First-principles data

At the HSE06 on r²SCAN geometries level, an O atom (bonded to 3 In and 1 Zn; 3.83 Å from the defect) at interstitial H (charge +1; as a hydroxyl; nearest metals Zn at 2.3 Å, Zn at 2.4 Å, In at 2.6 Å, In at 2.8 Å and In at 2.9 Å) in amorphous In-Zn-O with In:Zn = 1:3 (remark: such values missed their lab check; a learned potential made the glass) shows a ¹⁷O quadrupolar coupling constant C_Q of 2.29 MHz.
At the LAK on r²SCAN geometries level, an O atom (bonded to 1 In and 3 Ga; 3.17 Å from the defect) at interstitial H (charge +1; as a hydroxyl; nearest metals Ga at 2.5 Å, In at 2.6 Å, Ga at 2.6 Å, In at 2.6 Å and Ga at 2.7 Å) in amorphous In-Ga oxide (In:Ga = 1:5) (remark: such values missed their lab check; a learned potential made the glass; the sign means little, as η is near 1) shows a ¹⁷O quadrupolar coupling constant C_Q of -4.08 MHz.
According to HSE06 on r²SCAN geometries, an O atom (bonded to 3 In and 1 Ga; 3.44 Å from the defect) at an O vacancy (charge +2; the missing O was bonded to 3 In and 1 Ga; nearest metals In at 1.9 Å, In at 2.2 Å, Ga at 2.4 Å, In at 2.6 Å and In at 3.3 Å) in amorphous In-Ga-O with In:Ga = 3:1 (remark: such values missed their lab check; a learned potential made the glass) has a ¹⁷O quadrupolar coupling constant C_Q of 2.69 MHz.
According to HSE06 on r²SCAN geometries, an O atom (of a hydroxyl; neighbours In at 2.23 Å (which has 6 O), In at 2.26 Å (5 O); H at 0.971 Å; 0.97 Å from the defect) at interstitial H (charge +1; as a hydroxyl; nearest metals In at 2.6 Å, In at 2.6 Å, In at 2.8 Å, Ga at 2.8 Å and Ga at 3.0 Å) in amorphous In-Ga oxide (In:Ga = 2:1) (remark: such values missed their lab check; a learned potential made the glass; the sign means little, as η is near 1) has a ¹⁷O quadrupolar coupling constant C_Q of 7.01 MHz and a quadrupolar asymmetry parameter η_Q of 0.72.